We ran SOGGA on Sc2IrCu in P4/mmm and found that its mean density of states in a window of roughly ±0.4 eV centred on EF is 0.610 states/eV per atom.
When a neutral manganese interstitial (Mn_i) in intermetallic MnAu4Al2 in I4/mmm, no. 139 (28-atom cell) is calculated with DFT (PBEsol), the mean density of states in a window of roughly ±0.4 eV centred on EF is 0.450 states/eV per atom, the spin polarization P close to the Fermi level is -6.89 %, the net spin magnetic moment per cell is 3.968 μ_B and the largest local magnetic moment (spin contribution) is 3.970 μ_B.
When substitutional antimony on the silicon site (Sb_Si) (site 4 of 7) in C3Si7 in Cm, no. 8 (1 in 21) is calculated with DFT-LDA, the mean density of states in a window of roughly ±0.4 eV centred on EF is 0.134 states/eV per atom.
We ran r2SCAN meta-GGA on the (110) face of Hg2STe in I-42d, no. 122 (4.4 Å film) and found that its mean nearest-neighbor separation is 2.559 Å, its slab thickness d between the centres of the outermost atoms is 3.069 Å and its smallest interatomic separation is 2.475 Å.
When a neutral selenium antisite on the molybdenum site (Se_Mo) (site 1 of 3) in Mo3S4Se4W in Pmm2, no. 25 (24-atom cell, from the pure elements) is calculated with HSE06 hybrid DFT (remark: doubtful: it includes the strain energy of another functional's geometry), the energy of formation is 6.50 eV.
We ran HSEsol on the (10-11) face of ilmenite-type GeO3Zn in R-3, no. 148 (8.2 Å film) and found that its ionization potential is 8.31 eV.
When MgAgF4 (magnesium silver fluoride) in P21/c, no. 14 is calculated with HSE06 hybrid DFT, the mean density of states in a window of roughly ±0.4 eV centred on EF is 0.225 states/eV per atom.
When Ca4TeSF4 in Cmmm is calculated with r2SCAN meta-GGA, the orientationally averaged effective hole mass (harmonic average) is 0.694 mₑ, the Hill shear modulus is 27.11 GPa, the E_Hill is 71.35 GPa, the mixing energy relative to Ca2TeF2 and Ca2SF2 in the I4/mmm structure is 23.26 meV per atom, the Poisson's ratio (Voigt–Reuss–Hill average) is 0.316 and the longitudinal wave velocity of the polycrystalline aggregate is 5.277 km s⁻¹.
When a neutral vacancy on the strontium sublattice (V_Sr) in SrCuMnSe3 (strontium copper manganese selenide) in P21/m, no. 11 (24-atom cell) is calculated with r2SCAN meta-GGA, the mean density of states in a window of roughly ±0.4 eV centred on EF is 0.448 states/eV per atom, the spin polarization P close to the Fermi level is 70.35 %, the net spin magnetic moment per cell is 14.23 μ_B and the largest local magnetic moment (spin contribution) is 4.094 μ_B.
When substitutional zinc on the aluminum site (Zn_Al) (site 2 of 4) in intermetallic TiCo2Ni3Al4 in P4mm, no. 99 (12.5% Zn) is calculated with r2SCAN meta-GGA, the a-axis length is 2.823 Å, the c-axis lattice parameter is 14.88 Å, the average distance from the impurity site to the 8 nearest atoms is 2.460 Å and the change in cell volume per atom is 0.047 %.
When substitutional rhenium on the germanium site (Re_Ge) in chalcopyrite As2CdGe (1 in 8) is calculated with r2SCAN meta-GGA, the a-axis length is 5.982 Å, the c-axis lattice parameter is 11.31 Å, the average distance from the impurity site to the 4 nearest atoms is 2.374 Å and the change in cell volume per atom is -0.032 %.
We ran rev-vdW-DF2 on TaVMo2O11 in R3m and found that its atomic volume is 14.9 Å3/atom.
We ran HSE06+D3 on InSSb in C2/m, no. 12 and found that its atomic volume is 30.6 Å3/atom.
When the (001) face of intermetallic NbGa in I41/amd, no. 141 (9.8 Å film) is calculated with r2SCAN+D3(BJ)-ATM, the mean density of states in a window of roughly ±0.2 eV centred on EF is 0.357 states/eV per atom.
When the (100) face of Cd3S4Se2Zn3 in C2, no. 5 (18.1 Å film) is calculated with EV93, the ionization potential is 5.60 eV.
When the (010) face of intermetallic Ta5Mo in Cmmm, no. 65 (13.8 Å film) is calculated with r2SCAN+rVV10+SOC, the calculated VBM–CBM gap is 0.00 eV.